We ran mBEEF on a neutral Ag monovacancy (V<sub>Ag</sub>) (site 3 of 3) in Ag<sub>5</sub>Al [P4/mmm, No. 123] (24-atom supercell, Ag-rich conditions) (remark: doubtful: it includes the strain energy of another functional's geometry) and found that its E<sub>f</sub> is 0.7 eV.
When a neutral Fe vacancy (7-fold site) in ScMo2Fe9 [R-3m] (36-atom cell, from the pure elements) is calculated with r²SCAN (remark: doubtful: it includes the strain energy of another functional's geometry), the E<sub>f</sub> is 1.2 eV.
When neutral La on the Ca site (La<sub>Ca</sub>) in CaLaPTe [R3m, No. 160] (28-atom supercell, elemental reference states) is calculated with MS2 (remark: doubtful: it includes the strain energy of another functional's geometry), the E<sub>f</sub> is -0.4 eV.
We ran rVV10 on neutral Ga on the Se site (Ga<sub>Se</sub>) (site 1 of 3) in ordered In<sub>0.25</sub>Ga<sub>0.75</sub>Se<sub>0.75</sub>S<sub>0.25</sub> [R3m, No. 160] (32-atom supercell, elemental reference states) and found that its E<sub>f</sub> is 2.5 eV.